Computed values

three-coordinated O vacancy next to Sn and Ti dopants in the polar phase of HfO₂ (Δμ(O) = −3 eV) by VASP (PBEsol, Makov-Payne) -> trap depth E_t for the first electron 2.58 eV, optical detrapping energy of the first captured electron 3.76 eV, BE 0.665 eV